RhSbSe4 (C2/m) | rVV10 | calculated band gap 0.00 eV
Cu2Si2Zn (C2/m, #12) | WC | density of states within about 0.2 eV of the Fermi level 0.294 states/eV per atom
AlBaGeH (P3m1, #156), +1.5% uniaxial strain along [0001], other dimensions held | HSE06@PBE | calculated band gap 1.17 eV
In2SSe2 (P-3m1, #164) | TM (remark: doubtful: it includes the strain energy of another functional's geometry) | formation energy -0.57 eV per atom
Cu2Ge3Se5 (R-3m, #166) | r²SCAN | volume 19.4 Å³ per atom
ordered In0.4Al0.6As0.6Sb0.4 (Imm2, #44), +1.5% biaxial strain in the (001) plane | PBE0 | calculated smallest direct gap 1.656 eV
ordered Ga0.5Al0.5P0.5Sb0.5 (P3m1, #156) | LDA | lowest optical phonon at the zone centre (negative if imaginary) 53.91 cm⁻¹
Pt3SnY3 (Cmcm, #63) | PBEsol | calculated band gap 0.00 eV
Cr3CuPt4 (P4/mmm, #123) | SevenNet-l3i5 (machine-learned potential) (remark: not the ground state) | elastic constant C44 98.73 GPa | Poisson's ratio (Hill average) 0.291 | longitudinal speed of sound in a polycrystal 4.203 km/s | transverse speed of sound in a polycrystal 2.281 km/s | elastic Debye temperature 315.7 K
Ba2SrCdTe4 (Imma), Imma order with 62% unlike pairs | HSE06 | calculated band gap 1.58 eV
Fe3HfTa2 (P4/mmm, #123) | PBEsol+DMFT | largest lasting moment of a d shell in the paramagnet 0.759 μB | largest instantaneous moment of a d shell 1.820 μB | mass enhancement of the quasiparticles 1.884
AsBaNa (P-62m, #189) | PBEsol | formation energy -0.86 eV per atom